Calculated properties

At the r²SCAN+D3(BJ)-ATM level, C2H3N (space group P21/c) (at 1.5 GPa) shows a mean electron mass of 1.70 electron masses.
At the DFT-HSE06 level, Ba₂BiTaO₆ (space group C2/m, monoclinic) shows a mean electron mass of 0.49 electron masses.
At the DFT-r2SCAN level, LaAuO₂ (space group Pnnm, orthorhombic) shows a mean electron mass of 0.42 electron masses.
According to MS1, GeS₂ (space group Ibam, orthorhombic) has a mean electron mass of 0.63 electron masses.
According to HSE06+D3(BJ), CH₇N₇O₄ (space group Pc, monoclinic) (under 1 GPa) has a mean electron mass of 5.33 electron masses.
At the HISS level, YInHf₂O₇ (space group Imma, orthorhombic) shows a mean electron mass of 0.37 electron masses.
At the DFT-r2SCAN level, K₄Li₂AlGaP₄ (space group I222, orthorhombic) (under 6 GPa) (remark: doubtful) shows a mean electron mass of 0.79 electron masses.
According to DFT-PBEsol, InB₄PSb₄ (space group I4̄, tetragonal) has a mean electron mass of 0.35 electron masses.
According to DFT-PBEsol, CaTaNO2 (space group I4/mcm) has a mean electron mass of 0.34 electron masses.
According to vdW-DF-cx, Ca₃In₂O₆ (space group I4/mmm, tetragonal) has a mean electron mass of 0.29 electron masses.
At the LAK level, Cd₄GeSiO₈ (space group P2/m, monoclinic) shows a mean electron mass of 0.22 electron masses.
According to DFT-PBEsol, InAlN₂ (space group Pmc2₁, orthorhombic) has a mean electron mass of 0.17 electron masses.
According to HSE06+D3, C6N6O3 (space group P21) (at 2 GPa) has a mean electron mass of 2.24 electron masses.
According to r²SCAN+SOC, Zr₃Pt₂NiGe₃ (space group P3m1, trigonal) (ε_biax = +0.5% in the (112̄0) plane) (remark: doubtful) has a mean electron mass of 1.19 electron masses.
At the r²SCAN+D3(BJ) level, C18H10Cl2 (space group P-1) (remark: doubtful) shows a mean electron mass of 4.42 electron masses.
According to DFT-r2SCAN, LiB₃S₅ (space group P1, triclinic) has a mean electron mass of 1.23 electron masses.